First-principles data

Crystal	System	Functional	Remark	Result
V_O + NH complex near the a-HfO2/a-In2O3 interface	5.4 Å deep in a-HfO2, measured from interface 1	HSE06	one site in one model; not checked against measurements	binding energy (positive if bound) relative to a free NH radical (charge +1 before and after) 4.54 eV; binding energy (positive if bound) relative to a free NH radical (charge 0 before and after) 6.49 eV
V_O + NH complex near the a-SiO2/a-InGaZnO4 interface	5.6 Å deep in a-SiO2, measured from interface 1	HSE06	one site in one model; not checked against measurements	binding energy (positive if bound) relative to a free NH radical (charge +2 before and after) 1.52 eV; binding energy (positive if bound) relative to a free NH radical (charge +1 before and after) 4.15 eV; binding energy (positive if bound) relative to a free NH radical (charge 0 before and after) 6.45 eV; binding energy (positive if bound) relative to a free NH radical (Fermi level at the VBM of amorphous InGaZnO4) 1.52 eV; binding energy (positive if bound) relative to a free NH radical (Fermi level at mid-gap of amorphous InGaZnO4) 2.00 eV; binding energy (positive if bound) relative to a free NH radical (Fermi level at the CBM of amorphous InGaZnO4) 4.60 eV